According to ωB97M-V without VV10//ωB97X-D3(BJ), gaseous CH2FCF3 (name: 1,1,1,2-tetrafluoroethane) has a total dipole moment of 2.04 D and an orientationally averaged static electronic polarizability of 4.60 Å³. At the r²SCAN level, an O atom (neighbours Ga at 1.90 Å (which has 5 O), Zn at 2.03 Å (5 O), In at 2.11 Å (3 O), Ga at 2.30 Å (5 O); 4.08 Å from the defect) at an O vacancy holding one H (charge 0; as H on metal; the missing O was bonded to 2 In, 1 Ga and 1 Zn; nearest metals Zn at 1.6 Å, In at 2.1 Å, In at 2.7 Å, Ga at 3.2 Å and Zn at 3.5 Å) in low-density amorphous InGaZnO<sub>4</sub> (5.53 g/cm³) (remark: a learned potential made the glass; this form is never the stable one in HSE06) shows an integrated s spin density within the atom's PAW sphere of 0.003 electrons and a p component of the local spin magnetization in the PAW sphere of 0.058 electrons.